Computed values

compound & case & theory & average effective coordination number of O & average bond distance of O to its bonded neighbors [Å] \\
\hline
polar Pca2₁ phase of Hf0.75Zr0.25O2 with 12.5 cat.% Ga and compensating vacancies on 3.12% of O sites & σ = 0, single SQS configuration, Hf21Zr7Ga4O62 & r2SCAN+rVV10 & 3.2 & 2.098 \\
rock salt ZnO with Li on 16.7% of the cation sites and Sc on 16.7% of the cation sites & stress-free, one quasi-random Zn32Li8Sc8O48 cell & r2SCAN+rVV10 & 5.9 & 2.129 \\
antipolar orthorhombic Pbca HfO2 with cation fractions of 6.25% magnesium and 6.25% tungsten & σ = 0, single SQS configuration, Hf28Mg2W2O64 & r2SCAN+rVV10 & 3.4 & 2.113 \\